formula & symmetry & case & theory & remark & result \\
\hline
Nb4TiN5(110) surface & I4/mmm & thickness t = 8.8 Å & DFT-r2SCAN & - & E_vac − EF 2.93 eV \\
L12 MnZn3 & Pm-3m & neutral missing manganese atom, 32 atoms/cell & DFT-PBE & not the ground state & density of states within about 0.4 eV of the Fermi energy 0.574 states/eV per atom; near-EF spin polarization -29.95 %; net spin magnetisation per cell 18.86 μB; maximum atom-resolved spin moment 3.146 μB \\